ωB97X-D3(BJ) gives the reactant complex of the gas-phase ligand exchange WH2Cl3 + BH3 → WH3Cl2 + BH2Cl (doublet) a scissile W–Cl bond distance of 2.29 angstrom, a Mayer bond order (MBO) of the W–Cl bond cleaved during the reaction of 1.15, a scissile B–H bond distance of 1.29 angstrom, a Mayer bond order (MBO) of the B–H bond cleaved during the reaction of 0.62, a separation of the tungsten and hydrogen atoms between which the reaction forms a bond of 1.92 angstrom and a MBO(W–H) for the bond formed during the reaction of 0.30.
RPBE//r²SCAN+rVV10 predicts that the reaction Zr(dmae)3* + F* → ZrF(dmae)3(g) (dmae = 2-dimethylaminoethoxide) at the added Zr atom (originally bonded to 6 F) on (100) surface of β-ZrF₄ with one ZrF₄ unit added (simulation cell with a 1.54 nm² cross-section parallel to the surface) (remark: not checked against measurements) has an etch product desorption energy of -0.67 eV.